Q: What does DD-RSH-CAM give for substitutional Mg on the Si site in alpha-Si3N4 (at the 6c position, 4 × N at ⟨d⟩ = 1.73 Å)?
A: The ε(0/-) − E_v is 1.46 eV, the E_c − ε(0/-) is 5.79 eV, the ε(-/2-) − E_v is 2.23 eV and the E_c − ε(-/2-) is 5.02 eV.

Task: estimate the r2SCAN on r2SCAN+rVV10 geometries result for a Hf atom (in Cl3HfOZn; bonded to O and 3 Cl) of the adsorbed product of the step Zn-O-H* + HfCl4 → Zn-O-HfCl3* + HCl (earlier: ZnMe2 binds at O-H and loses Me as CH4, then H2O replaces the grafted group's Me with OH, releasing CH4) on hydroxylated α-cristobalite SiO2(101) (single silanols, 4.9 OH/nm²) (surface coverage 0.61 nm⁻²) (remark: the product may have lower forms).
Answer: Bader atomic charge q(Hf) in the electronic ground state 2.37 e, Bader charge of Hf with the core hole (hole charge included) 2.42 e and increase in the adsorbate's Bader electron population with the core hole (an overestimate of the charge transfer) 0.10

Task: estimate the r2SCAN result for aluminum at the Σ5 (310)[001] symmetric tilt grain boundary in fcc iridium (solute replacing Ir at 0.6 Å from the GB plane, coverage of 1 atom per 0.94 nm²) (remark: this method missed its lab check).
Answer: ΔE_seg (bulk Ir substitutional reference, negative = exothermic segregation) 0.14 eV

Task: estimate the LAK on r2SCAN geometries result for an O atom (bonded to 1 In and 2 Ga at 1.82 to 2.20 Å) in amorphous In-Ga-Zn oxide (In:Ga:Zn = 10:1:1) (defect-free, quenched sample 1) (remark: such values missed their lab check; a learned potential made the glass).
Answer: nuclear quadrupole coupling constant C_Q of ¹⁷O 4.39 MHz

Task: estimate the PBEsol result for a niobium film strained to the in-plane lattice constant of bare, tantalum-terminated θ-TaN(0001) (remark: the same calculation in r2SCAN+rVV10 missed its lab check on wetting).
Answer: layer 1 addition energy per atom, relative to the equilibrium bulk metal (negative: wets) -0.20 eV, layer-resolved formation energy per atom, ML 2, relative to unstrained bulk metal 0.12 eV, layer-resolved formation energy per atom, ML 3, relative to unstrained bulk metal 0.10 eV and change in surface energy on adding the first monolayer, relative to the bulk metal -0.43 J/m^2

Q: What does LAK on r2SCAN geometries give for an O atom (bonded to 1 Ga and 2 Zn; 1.93 Å from the defect) at interstitial H (charge -1; as a hydroxyl; nearest metals Ga at 2.3 Å, Zn at 2.5 Å, Zn at 2.8 Å, Zn at 2.9 Å and Zn at 3.0 Å) in amorphous gallium-zinc oxide (1:1 Ga:Zn) (remark: such values missed their lab check; a learned potential made the glass; metals trap two of the electrons, and in HSE06 such forms are almost never as stable as charge +1; includes a lasting rearrangement of the glass)?
A: The nuclear quadrupole coupling constant C_Q of ¹⁷O is 3.18 MHz.

Task: estimate the r2SCAN result for an In atom (bonded to 6 O; to 5 O without the defect; 2.54 Å from the defect) at interstitial H (charge +1; as a hydroxyl; nearest metals In at 2.5 Å, In at 2.7 Å, In at 2.7 Å, In at 2.7 Å and Zn at 2.7 Å) in amorphous In-Ga-Zn-O (In:Ga:Zn = 2:2:1) (remark: such values missed their lab check, which had only other elements; a learned potential made the glass; includes a lasting rearrangement of the glass).
Answer: ¹¹⁵In nuclear quadrupole coupling constant (C_Q) 300 MHz and η (EFG) 0.46

Q: What does harmonic transition-state theory on optB88-vdW//rev-vdW-DF2 give for the surface reaction Al(CH3CH(CH2)CH3)2(ads) + IrCl(CO)3(ads) → Al(CH3CH(CH2)CH3)2Cl(ads) + Ir(CO)3(ads) on Al/Ir-terminated IrAl(110) (remark: the same calculation in rev-vdW-DF2 missed its lab check on barriers; only an estimate, as no saddle converged)?
A: The log10 of the site-normalized forward rate constant in s⁻¹ at unit coverages, 200 °C is 13.0, the log10 of the site-normalized forward rate constant in s⁻¹ at unit coverages, 300 °C is 13.1 and the log10 of the site-normalized forward rate constant in s⁻¹ at unit coverages, 400 °C is 13.1.